amorphous SiO2 slab bearing 4.1 OH per square nanometer of surface, band of the antisymmetric Si-O stretch of O bonded to Mo and Si (one mode per cell) at the reacting site after the step O-H* + (O)2MoCl3* → (O)3MoCl2* + HCl (earlier: MoCl5 binds at O-H and loses Cl as HCl, then the grafted group loses Cl as HCl to another O-H), 1.5 nm² cell
functional: r2SCAN+rVV10
remark: not checked against measurements; one small patch, and a learned potential made the glass; the product may have lower forms
IR intensity per cell from the dynamic dipole normal to the surface: 2.0 km/mol